Computed values

HSE06 ΔSCF predicts that an O atom (bonded to 2 Si at 1.60 to 1.61 Å with an angle of 148°; 4.8 Å from the defect's centre; 2.5 Å into the amorphous SiO2 from the interface) at an O vacancy (charge 0; 5.4 Å into the amorphous SiO2 from the interface) in a stack of SiO2 layer on the 4H-SiC(1-100) surface (remark: atoms' shifts narrowly missed their lab check; one small model of the interface) has an O 1s binding energy shift relative to the average inside the defect-free amorphous SiO2 of -0.38 eV.